r2SCAN meta-GGA gives a Si-for-Ti substitution (Si<sub>Ti</sub>) in TiCr<sub>2</sub> (Fd-3m, #227) (1 in 8) a lattice constant a of 6.788 Å, a mean distance from the doped site to its 16 nearest neighbours of 2.828 Å and a change in volume per atom of -1.534 %.

DFT (PBEsol) predicts that La<sub>4</sub>PdPt<sub>7</sub>Ag<sub>2</sub>Ga<sub>6</sub> (I-42m, #121) (remark: doubtful: the k-mesh, or the interpolation on it, may be too coarse) has a lattice constant a of 5.814 Å and a lattice constant c of 22.80 Å.